Simulation summary

We ran PBEsol on Li₂Ca₂AsP in P4̄m2 and found that its formation energy is -0.97 eV/atom. We ran rev-vdW-DF2 on Ag₂ZnSiS₂Te₂ in Fmm2 and found that its formation energy is -0.28 eV/atom. We ran r2SCAN on CsBC in P-6m2 and found that its formation energy is 0.74 eV/atom. We ran PET-OMat-S (machine-learned potential) on Sc₄BiSb₃Se₄ in I4mm and found that its formation energy is -1.06 eV/atom. When zinc-blende SiGe in F-43m is calculated with LDA, the formation energy is 0.02 eV/atom. When Hf₄GaAlN₂ in P6̄m2 is calculated with PET-MAD-S 1.6 (machine-learned potential), the formation energy is -1.19 eV/atom. When Ti₃NbRu₄ in Pmmm is calculated with LDA, the formation energy is -0.59 eV/atom. We ran r2SCAN+SOC on AgInSTe in I2₁2₁2₁ (remark: doubtful: it includes the strain energy of another functional's geometry) and found that its formation energy is -0.45 eV/atom. When SnSi₂P₃ in P1 is calculated with r2SCAN+rVV10, the formation energy is -0.09 eV/atom. When Cr2Rh in Fd-3m is calculated with r2SCAN, the formation energy is 0.15 eV/atom. We ran r2SCAN+rVV10 on HfZrNi4Al2 in P-6m2 and found that its formation energy is -0.64 eV/atom. We ran TPSS on Ba₂PdCu in R3m (remark: doubtful: it includes the strain energy of another functional's geometry) and found that its formation energy is -0.26 eV/atom. We ran PBEsol on In4PAs2Sb in P-42m and found that its formation energy is -0.14 eV/atom. We ran PET-MAD-S 1.6 (machine-learned potential) on RbCdTlCl₆ in P312 and found that its formation energy is -1.40 eV/atom. We ran HSE06 on ruthenium aluminide in Amm2 and found that its formation energy is -0.15 eV/atom. Experiment gives RuAl (Pm-3m) a formation enthalpy of -120 kJ/mol. When La₄Cu₂LiZnSi₄ in Imm2 is calculated with PBEsol, the formation energy is -0.59 eV/atom.